With r²SCAN on HSE06 geometries, we obtain for Sc_Hf–Sc_Hf in monoclinic hafnium dioxide (space group P2₁/c) (charge -1, spin 1/2, about C1 symmetry, nucleus: O with 2 Hf at 2.03 to 2.11 Å and 1 Sc at 2.06 Å, 2.81 Å from the atom with the most spin) (remark: this charge is never the stable one) a quadrupolar coupling constant χ of oxygen-17 of -1.08 MHz and a local spin population from Voronoi analysis of 0.057 electrons. With HSE06, we obtain for Hf_Al–Zr_Al in sapphire (aluminium oxide) (charge +1, spin 1/2, about C3 symmetry, nucleus: Al with 6 O at 1.81 to 2.01 Å, 3.65 Å from the atom with the most spin, mean of 3 alike) (remark: the isotropic part lacks core polarization) a ²⁷Al isotropic hyperfine coupling constant of 3.19 MHz and a ²⁷Al dipolar hyperfine coupling b (A∥ = a_iso + 2b) of 0.38 MHz. Calculations on chd adsorbed on Mo(110) precovered with 2.3 (Cp) per nm² (1.75 nm² cell, chd: 1,3-cyclohexadiene) with rev-vdW-DF2 (remark: this method missed its lab check on clean surfaces; the clean surface's cell may differ in width) yield a weakening of adsorption relative to the clean surface (positive if weaker) of 0.49 eV. Calculations on the band of the Si-O stretch of OH bonded to Si (mixed with the motion of the slab's own bonds; bend of OH bonded to Ge; 6 modes per cell) at the reacting site before the step Ge-O-H* + HfCl4 → Ge-O-HfCl3* + HCl (earlier: GeCl4 binds at O-H and loses Cl as HCl, then H2O replaces the grafted group's Cl with OH, releasing HCl (three times)) on low-cristobalite SiO₂(101) (single-silanol coverage: 4.9 nm⁻²) (1.6 nm² surface cell) with rev-vdW-DF2 (remark: not checked against measurements) yield an infrared intensity per cell for polarization perpendicular to the surface of 410 km/mol. With HSE06, we obtain for a near-interface O vacancy complexed with 2 H atoms at a-SiO₂/β-Ga₂O₃(2̄01) (1.0 Å deep, β-Ga₂O₃ side of interface 1) (remark: one site in one model; a metastable level; the passivant doesn't stay bonded at the defect; includes a wider rearrangement of the stack; its depth differs with its charge; this method missed its lab check) an ε(+3/+2) above the β-Ga₂O₃ valence band maximum of 1.11 eV. With r²SCAN-D4//ωB97X-D3(BJ), we obtain for the gas-phase dissociative ionization e⁻ + Sn(MeCp)2 → Sn(MeCp)⁺ + MeCp + 2 e⁻ (remark: not checked against measurements) a reaction threshold energy from thermochemistry at 0 K of 7.60 eV. With rev-vdW-DF2//r²SCAN+rVV10, we obtain for the reaction Al* + 3 F* + 2 Hdmae(g) → AlF(dmae)2(g) + 2 HF(g) (dmae = 2-dimethylaminoethoxide) at the added Al atom (originally bonded to 5 F) on α-AlF₃ (011̄2) surface with one additional AlF₃ unit on it (1.92 nm² supercell) (remark: r2SCAN+rVV10 missed its lab check on which materials etch) an energy change of the overall reaction per etched atom of 1.98 eV. With r²SCAN+rVV10//rev-vdW-DF2, we obtain for HI(ad) on a Rh(111) slab preloaded with 1.9 acac ligands per nm² (1.57 nm² cell, acac: acetylacetonate) (remark: the same calculation in rev-vdW-DF2 missed its lab check on clean surfaces; an adsorbed state may be short-lived; the slab's lower magnetic state isn't used; the clean surface's cell may differ in width) a weakening of adsorption relative to the clean surface (positive if weaker) of 0.11 eV. Calculations on an O atom (bonded to 1 In and 3 Ga; 3.19 Å from the defect) at an O vacancy (charge 0; the missing O was bonded to 3 Ga; nearest metals Ga at 1.5 Å, Ga at 2.0 Å, Ga at 2.1 Å, In at 3.5 Å and Ga at 3.7 Å) in a-In-Ga-O (cation ratio In:Ga = 1:5) with LAK on r²SCAN geometries (remark: such values missed their lab check; a learned potential made the glass) yield a ¹⁷O quadrupole coupling constant (C_Q) of -2.26 MHz. Calculations on vanadium substituting for Si neighboring a F interstitial in 4H-carborundum (4H polytype, charge -2, spin 1, on the hexagonal site of Si, about Cs symmetry, nucleus: C with 3 Si at 1.81 to 1.88 Å and 1 V at 2.08 Å, 2.08 Å from the atom with the most spin, mean of 3 alike) with PBEsol on HSE06 geometries yield an isotropic HFCC for ¹³C of -10.1 MHz, a ¹³C anisotropic hyperfine parameter b (A∥ = a + 2b) of -0.23 MHz and a local spin population from Voronoi analysis of -0.007 electrons. With optB86b-vdW on r²SCAN geometries, we obtain for lithium impurity atoms dissolved in iridium dioxide (IrO₂) (space group P4₂/mnm) (rich limits from the elemental reference phases or the onset of spontaneous vacancy formation, neglecting secondary compound phases) (remark: not checked against measurements) an activation energy for interstitial diffusion at equilibrium under Ir-rich conditions, referenced to the most stable site of 0.58 eV and an activation energy for interstitial diffusion at equilibrium under O-rich conditions, referenced to the most stable site of 3.42 eV. With RPBE, we obtain for Ti diffusing along the Σ11 (113)[11̄0] STGB of fcc Al (remark: the same calculation in r2SCAN missed its lab check; may depend on the cell's width) a change in diffusion activation energy from bulk to boundary (direction of lowest activation energy) of -0.49 eV and a lowest grain-boundary diffusion activation energy relative to bulk, including the segregation energy of -0.54 eV. Calculations on a 4-atom Zn cluster on bare Ge(100), with buckled dimers (p(2×2)) (unreacted with the surface) with HSE06+D3(BJ)//r²SCAN+rVV10 (remark: the same calculation in r2SCAN+rVV10 missed its lab check; may include a change of the surface itself) yield an E_upright/heaped − E_flat of 0.72 eV. With HSE06 on r²SCAN+rVV10 geometries, we obtain for rock-salt Al₀.₆₇Sc₀.₃₃N co-doped with 2.08 at.% Ca and 2.08 at.% Si (cation basis) (fully relaxed, single Al₃₀Sc₁₆SiCaN₄₈ SQS) (remark: the same calculation in r2SCAN+rVV10 missed its lab check) an energy difference from the wurtzite phase, E − E_wurtzite of 135.9 meV per formula unit. Calculations on V_O defect in the interface region of HfSiO₄ on Si(001) (Si(001)/a-HfSiO₄ interface 1, upper Si face, 0.8 Å inside the HfSiO₄, site with 2 nearest-neighbor Si) with HISS (remark: one site in one model; a nearby site is lower; a lower state of another sort isn't counted; a lower structure may be missing; the same calculation in HSE06 missed its lab check) yield a spacing of the (q/q−1) and (q+1/q) charge transition levels, U_eff = ε(q/q−1) − ε(q+1/q), at q = +1 of -0.40 eV. Calculations on Ni(CO)₄ (g) + 4 O₃ (g) = Ni (s) + 4 CO₂ (g) + 4 O₂ (g) with rev-vdW-DF2 (remark: this method missed its lab check, putting depositions too far uphill) yield an electronic energy of reaction of -15.18 eV, a Gibbs reaction energy at 200 °C, all gases at 1 bar each of -16.68 eV, a Gibbs reaction energy at 300 °C, all gases at 1 bar each of -17.02 eV and a Gibbs reaction energy at 400 °C, all gases at 1 bar each of -17.35 eV. With r2SCAN, we obtain for an O atom (bonded to 4 Zn; 2.56 Å from the defect) at an O vacancy holding one H (charge +1; as H on metal; the missing O was bonded to 4 Zn; nearest metals Zn at 1.7 Å, Zn at 1.9 Å, Zn at 2.1 Å, Zn at 2.4 Å and Zn at 3.4 Å) in amorphous Ga-Zn oxide (Ga:Zn = 1:2) (remark: not checked against measurements; a learned potential made the glass; without the cell's charged background, about 0.2 eV higher per unit of positive charge; with the core hole its sign may differ) an initial-state O 1s core-level binding energy shift relative to the O average in the defect-free film of 0.02 eV and an initial-state ΔBE(O 1s) vs. the same atom without the defect of 0.44 eV. Calculations on a Re monomer on bare MgO(100) with HSE06+D3(BJ)//r²SCAN+rVV10 (remark: the same calculation in r2SCAN+rVV10 missed its lab check on metal adatoms) yield an adatom binding energy relative to the free atom (negative = bound) of -1.051 eV. With HSE06, we obtain for an N vacancy with added H near the interface of SiO2 on the polar faces of GaN (5.9 Å into the GaN from interface 2, the N face, (000-1), of GaN against SiO2) (remark: one site in one model) a spin-only total magnetic moment of the supercell, charge state +1 of 1 μ_B, a shortest bond length of the H atom, to Ga, charge state +1 of 1.744 Å, an IAO charge of the H atom, charge state +1 of -0.14 e and a largest Hirshfeld atomic magnetic moment, on Ga, in charge state +1 of 0.24 μ_B. With LDA on PBEsol geometries, we obtain for randomly placed interstitial O atoms in TiSi (space group Pnma) (12.0 per 100 lattice sites) (remark: a cell changed shape, which a film might not allow) a N(EF) of 0.42 states/(eV atom). Calculations on one S atom on free-standing graphene with a Stone-Thrower-Wales defect (at the saddle point for passage through the sheet) with HSE06-D3(BJ) on r²SCAN+rVV10 geometries (remark: bonds of the sheet break open; the atom heals the defect) yield a size of the largest atomic magnetic moment antiparallel to the main moment, integrated over its PAW sphere of 0.42 μ_B and a largest absolute atomic moment inside the PAW augmentation sphere of 0.51 μ_B. Calculations on loss of one Cl atom from adsorbed SiCl₂OH to the surface, forming SiClOH* and Cl*, on Si-terminated Mo₅Si₃(110) with r²SCAN+rVV10//rev-vdW-DF2 (remark: not checked against measurements) yield an energy change of the surface reaction, each species adsorbed on its own of -0.46 eV. With HISS, we obtain for an O vacancy near the interface of Hf₀.₅Zr₀.₅O₂/SiO₂ on the Si(001) substrate (interface no. 4, lower (001) face of Si/amorphous SiO₂, 1.0 Å from the interface into the SiO₂, site coordinated by 2 Si) (remark: one site in one model; a metastable level in HSE06; not converged with the cell's size; the same calculation in HSE06 missed its lab check) a defect level (+2/+1) above EV of silicon of 0.79 eV. Calculations on a Zn atom (bonded to 4 O; 3.96 Å from the defect) at an O vacancy (charge 0; the missing O was bonded to 2 Ga and 1 Zn; nearest metals Ga at 1.4 Å, Zn at 1.9 Å, Ga at 2.0 Å, Ga at 3.3 Å and Ga at 3.4 Å) in amorphous Ga-Zn oxide (Ga:Zn = 1:1) with r2SCAN (remark: such values missed their lab check; a learned potential made the glass) yield a ⁶⁷Zn quadrupole coupling constant (C_Q) of -25.7 MHz and an electric field gradient asymmetry parameter of 0.52.